CsICl6 [No. 148]; HSE06; lattice constant a 10.16 Å; lattice constant c 9.134 Å; density 2.885 g/cm³; mean distance to the nearest neighbour 2.624 Å; shortest distance from Cl to its first shell of neighbours 2.470 Å; longest distance from Cl to its first shell of neighbours 2.470 Å
Mg6Si2NF [No. 225], +1.6% biaxial strain in the (111) plane; r2SCAN; lattice constant a 8.592 Å; density 2.462 g/cm³; mean distance to the nearest neighbour 2.273 Å; shortest distance from Si to its first shell of neighbours 3.010 Å; longest distance from Si to its first shell of neighbours 3.062 Å; strain normal to the (111) plane -0.785 %
rubidium magnesium antimonide (RbMg4Sb3) [No. 123], -1% uniaxial strain along [001]; HSE06; lattice constant a 4.719 Å; lattice constant c 11.20 Å; density 3.648 g/cm³; mean distance to the nearest neighbour 2.988 Å; shortest distance from Sb to its first shell of neighbours 2.817 Å; longest distance from Sb to its first shell of neighbours 2.979 Å
palladium copper germanide (Pd4Cu3Ge) [No. 139]; r2SCAN; lattice constant a 4.323 Å; lattice constant c 11.58 Å; density 10.57 g/cm³; mean distance to the nearest neighbour 2.592 Å; shortest distance from Ge to its first shell of neighbours 2.592 Å; longest distance from Ge to its first shell of neighbours 3.057 Å
Mo-Pt compound Mo3Pt5 [No. 25], +2.4% uniaxial strain along [100]; r2SCAN; lattice constant a 4.043 Å; lattice constant b 5.457 Å; lattice constant c 5.591 Å; density 17.01 g/cm³; mean distance to the nearest neighbour 2.653 Å; shortest distance from Pt to its first shell of neighbours 2.677 Å
Mg2CdSn3O6 [Cm]; HSE06; lattice constant a 14.41 Å; lattice constant b 5.424 Å; lattice constant c 5.461 Å; density 4.867 g/cm³; mean distance to the nearest neighbour 2.061 Å; β of the conventional cell 101.4 °
Ba3Sr2CaPd3Ag3 [C2]; r2SCAN; lattice constant a 10.43 Å; lattice constant b 11.75 Å; lattice constant c 6.455 Å; density 5.754 g/cm³; mean distance to the nearest neighbour 3.048 Å; β of the conventional cell 112.0 °
Hf-Ni-Ru-Zn compound HfNi2Ru4Zn [No. 38], -1.5% biaxial strain in the (001) plane; r2SCAN; lattice constant a 4.238 Å; lattice constant b 5.371 Å; lattice constant c 9.486 Å; density 11.78 g/cm³; mean distance to the nearest neighbour 2.541 Å; shortest distance from Hf to its first shell of neighbours 2.603 Å